First-principles data

h-boron nitride, Be-for-B substitution paired with a N-on-B antisite, Cs-symmetric defect with net charge 0, using measured cell parameters | r2SCAN meta-GGA | interatomic distance d_N–N from the defect N, averaged over 2 adjacent N atoms 1.366 angstrom | total magnetic moment (spin contribution) 1 Bohr magnetons